According to SevenNet-0 (machine-learned potential), CdHg₆S₇ [#160] has a bulk modulus of 46 GPa.

According to PET-OMat-S (machine-learned potential), Ti3CoPt2Ge3 [R32] has a bulk modulus of 162 GPa.